Calculated properties

Q: What does PBEsol give for a single O adatom on bare anatase TiO2(101) (remark: the same calculation in r2SCAN+rVV10 missed its lab check on barriers)?
A: The Ea for hopping along the second-fastest diffusion direction is 1.410 eV.

Q: What does r2SCAN+rVV10 give for a single Na atom adsorbed on bare Si(100) in the p(2×2) asymmetric-dimer reconstruction (remark: this method missed its lab check on barriers; probably depends on the cell's size; may depend on the cell and k-mesh)?
A: The Ea for hopping along the second-fastest diffusion direction is 0.294 eV.

Task: estimate the RPBE result for a single Os adatom on bare NiSi(010), in the setting Pnma, whose b is the shortest axis (remark: the same calculation in r2SCAN+rVV10 missed its lab check on barriers; probably depends on the cell's size; the thin slab distorts; the surface is metastable, as it has a lower form).
Answer: Ea for hopping along the second-fastest diffusion direction 2.308 eV

Q: What does RPBE give for a single Cu adatom on one layer of pseudomorphic Ru on Mo(110) (remark: not checked against measurements; probably depends on the cell's size; the added element's arrangement is assumed)?
A: The Ea for hopping along the second-fastest diffusion direction is 0.453 eV.